{"compound": "InGa3As3Bi", "space_group": "#38", "system": "at p = 3 GPa", "method": "DFT (PBEsol)", "average volume per atom [Å^3/atom]": 24.9}
{"compound": "LiAuB2Si2", "space_group": "#164", "method": "DFT (PBE)", "remark": "without LO-TO splitting", "maximum zone-center phonon frequency (no LO-TO splitting) [cm⁻¹]": 778}
{"compound": "Ta2ZrN3", "space_group": "#187", "method": "LDA (VWN)", "N(E) within ~0.4 eV of E_F [states/eV per atom]": 0.371}
{"compound": "rutile WO2", "space_group": "#136", "method": "DFT-LDA", "N(E) within ~0.2 eV of E_F [states/eV per atom]": 0.245}
{"compound": "AlTaO4", "space_group": "#115", "system": "at p = 4 GPa", "measured": "AlTaO4 (alumotantite, Pbcn) at ambient pressure: density = 7.47 g/cm³", "method": "DFT (PBE)", "lattice parameter a [Å]": 3.399, "lattice parameter c [Å]": 5.137, "ρ [g/cm^3]": 7.610, "average nearest-neighbour interatomic distance [Å]": 1.917, "shortest O–neighbor distance in the first coordination shell [Å]": 1.917, "largest O–ligand distance in the first coordination shell [Å]": 1.917}
{"compound": "GeSc2Se2Te2", "system": "nanosheet, under an in-plane biaxial strain of +0.5%", "method": "rev-vdW-DF2", "remark": "doubtful", "work function Φ [eV]": 5.27}
{"compound": "CuSe", "space_group": "Cmcm", "system": "+0.75% uniaxial strain along [001]", "measured": "unstrained CuSe (klockmannite (α), P63/mmc): density = 5.99 g/cm³", "method": "DFT (r2SCAN)", "lattice parameter a [Å]": 3.925, "b-axis lattice constant [Å]": 7.001, "lattice parameter c [Å]": 17.27, "ρ [g/cm^3]": 5.983, "average nearest-neighbour interatomic distance [Å]": 2.357, "shortest Cu–neighbor distance in the first coordination shell [Å]": 2.285}
{"compound": "GeSi2O6", "space_group": "#5", "system": "under uniaxial strain of +2.4% in the [100] direction", "method": "DFT-LDA", "elastic strain energy [meV atom⁻¹]": 1.371, "uniaxial tensile stress (negative in compression) [GPa]": 1.533}
{"compound": "TiCoNiSi3", "space_group": "#160", "system": "(0001) plane strained biaxially by -1%", "method": "revTPSS", "N(E) within ~0.2 eV of E_F [states/eV per atom]": 0.452}
{"compound": "Ag2In2SSe3", "space_group": "C2", "system": "-2.25% uniaxial strain along [100]", "method": "DFT-LDA", "average volume per atom [Å^3/atom]": 25.4}
{"compound": "NaLiTa2S6", "space_group": "#155", "method": "SevenNet-l3i5+D3(BJ) (machine-learned potential)", "ΔE_f [eV per atom]": -1.04}
{"compound": "WTe2", "system": "nanosheet", "method": "DFT-LDA", "lattice parameter a [Å]": 3.477, "average nearest-neighbour interatomic distance [Å]": 2.702, "vertical distance between the top and bottom atoms [Å]": 3.615}
{"compound": "WMo3S3Se5", "space_group": "#156", "system": "(0001) plane strained biaxially by +1.5%", "method": "PBE+D3(BJ)", "lattice parameter a [Å]": 3.278, "lattice parameter c [Å]": 24.84, "ρ [g/cm^3]": 6.918, "average nearest-neighbour interatomic distance [Å]": 2.477, "shortest Se–neighbor distance in the first coordination shell [Å]": 2.526, "largest Se–ligand distance in the first coordination shell [Å]": 2.544}
{"compound": "In3P2As", "space_group": "#8", "system": "(001) plane strained biaxially by -1%", "method": "DFT (PBEsol)", "lattice parameter a [Å]": 18.12, "b-axis lattice constant [Å]": 4.168, "lattice parameter c [Å]": 8.479, "ρ [g/cm^3]": 5.129, "average nearest-neighbour interatomic distance [Å]": 2.549, "shortest P–neighbor distance in the first coordination shell [Å]": 2.535}
{"compound": "Ca2H3PO6", "space_group": "#189", "system": "under uniaxial strain of +2.4% in the [0001] direction", "method": "DFT (r2SCAN)", "average volume per atom [Å^3/atom]": 10.6}
{"compound": "SnSi3O8", "space_group": "#71", "system": "+3% biaxial strain parallel to (010), zero out-of-plane strain", "method": "DFT (PBEsol)", "remark": "without LO-TO splitting", "maximum zone-center phonon frequency (no LO-TO splitting) [cm⁻¹]": 833}
{"compound": "SnSeS", "system": "nanosheet", "method": "HSE06@PBE", "calculated bandgap [eV]": 1.78}
{"compound": "Li2CuCl3", "space_group": "#164", "method": "optB88-vdW", "calculated bandgap [eV]": 2.51}
{"compound": "Ni4GeSn", "space_group": "#187", "system": "at p = 7.5 GPa", "method": "DFT (r2SCAN)", "average volume per atom [Å^3/atom]": 12.1}
{"compound": "WMoGeSi3", "space_group": "#8", "system": "under uniaxial strain of +4.5% in the [100] direction", "method": "PET-OMat-S (machine-learned potential)", "average volume per atom [Å^3/atom]": 14.4}
{"compound": "rhombohedral BaTiO3", "system": "(10-10) plane strained biaxially by +1.6%", "method": "RPBE", "remark": "doubtful", "directionally averaged hole effective mass (harmonic mean) [mₑ]": 1.611}
{"compound": "MnSi", "space_group": "#216", "measured": "MnSi (P213): band gap = 0 eV (a metal, no gap)", "method": "SCAN", "calculated bandgap [eV]": 0.00}
{"compound": "MoSeTe", "space_group": "P-6m2", "system": "+2% biaxial strain in the (0001) plane", "method": "PBE0@PBE", "calculated bandgap [eV]": 1.45}
{"compound": "RbAg4In6", "space_group": "#187", "system": "at p = 4 GPa", "method": "SCAN", "N(E) within ~0.4 eV of E_F [states/eV per atom]": 0.288}